DFT results

crystal; system; functional; angle of its flight from the normal (as the AlF2 comes clear) [degrees]; kinetic energy of its lateral motion (as the AlF2 comes clear) [eV]; kinetic energy of its rotation and vibration (as the AlF2 comes clear) [eV]; kinetic energy of the slab (as the AlF2 comes clear) [eV]; largest displacement in the slab (as the AlF2 comes clear) [Å]
fluorinated α-Al2O3(0001) with 5.1 singly coordinated and 5.1 bridging F per nm²; recoil ejection of AlF from the surface, 33.07 eV recoil along the outward surface normal applied to AlF as a unit, bridging ligands included, 5 Al-O and 2 F-Al surface bonds, Al 3.24 Å beneath the topmost atom, 1.37 nm² supercell, T = 0 K, single MD trajectory; r2SCAN molecular dynamics; 59; 1.90; 1.59; 6.51; 4.88